Simulation summary

Sr2BiRuO6 (space group #12) / r²SCAN+rVV10 / largest site-resolved magnetic moment: 1.59 μ_B / net magnetization: 0.00 T / energy gain of the FM state over the most stable alternative spin configuration: -37 meV per magnetic atom
MgHg4Te5 (space group #119) / r2SCAN / calculated minimum direct band gap: 0.08 eV